Computed values

r²SCAN gives ZrTi<sub>2</sub>Fe<sub>9</sub> intermetallic (R-3m) (remark: metallic, and in good metals electrons carry most of the heat) a ratio of bulk to shear moduli (K/G) of 1.69, a longitudinal acoustic velocity of 6.26 km/s, a shear wave velocity of 3.60 km/s, a mean sound velocity v<sub>m</sub> of 4.00 km/s, a Debye temperature θ<sub>D</sub> of 500 K and a κ<sub>min</sub> of 1.3 W/(m K). r²SCAN predicts that Sc<sub>4</sub>SeS<sub>3</sub> (Pm-3m) has an average interband dielectric loss factor ε″ over the 800–2500 nm band of 2.0. r²SCAN gives La<sub>2</sub>Pt<sub>3</sub>Zn<sub>4</sub>Ga intermetallic (P-4m2) a ρλ along the worst axis of 36.3 ×10⁻¹⁶ Ω m². r²SCAN predicts that copper palladium silicide (Cu<sub>2</sub>PdSi) (I-4m2) has a Cu 3d PDOS at E<sub>F</sub> (states/eV/Cu atom) of 0.14, a Pd 4d PDOS at E<sub>F</sub> (states/eV/Pd atom) of 0.25 and a Si 3p PDOS at E<sub>F</sub> (states/eV/Si atom) of 0.53. r²SCAN gives Ce<sub>2</sub>PtP<sub>2</sub>O (C2/m) a mean Ce Bader volume of 18.7 Å^3, a mean Pt Bader volume of 23.4 Å^3, a mean P Bader volume of 21.5 Å^3 and a mean O Bader volume of 13.0 Å^3. r2SCAN+rVV10 gives strontium mercury protactinium bromide (SrHgPaBr<sub>6</sub>) (P-31c) a magnetic moment per atom of 0.11 μB per atom. r²SCAN predicts that BiAl(PO4)2 (C2/m, #12) has a bulk modulus B<sub>0</sub> of 109 GPa. r²SCAN predicts that Sc<sub>4</sub>Si<sub>2</sub>N (I4/mmm) has a calculated E<sub>gap</sub> of 0.00 eV. r2SCAN + SOC gives V<sub>2</sub>CrPt<sub>9</sub> intermetallic (P4/mmm) a m<sub>orb</sub>(V) for M ∥ c of 0.040 Bohr magnetons, a m<sub>orb</sub>(Cr) for M ∥ c of 0.073 Bohr magnetons, a vanadium orbital moment m<sub>orb</sub> for S ∥ a of 0.036 Bohr magnetons and a chromium orbital moment m<sub>orb</sub> for S ∥ a of 0.074 Bohr magnetons. r²SCAN predicts that Ti<sub>3</sub>Ni<sub>2</sub>Zn<sub>3</sub> intermetallic (P-62m) has an unscreened free-electron (Drude) plasma energy of 3.69 eV, a smallest principal Drude plasma energy ħω_p of 2.81 eV, a ħω of the lowest plasmon of 14.75 eV, a negative of the ratio of the real to the imaginary part of the permittivity at 633 nm of 0.14, a solar-weighted absorptance of an optically thick sample of 40 % and a daylight transmission at 10 nm thickness of 23 %. r²SCAN predicts that ScSeO<sub>4</sub> (Pc) has an energy above the ground-state hull of 109 meV atom⁻¹, an atomisation energy per atom of 4.96 eV atom⁻¹ and a density of 3.69 g/cm³. r2SCAN+rVV10 gives C7H3BrFNO3 (P21) an electron effective mass along a of 4.4 m₀ and an electron effective mass along the b axis of 5.1 m₀.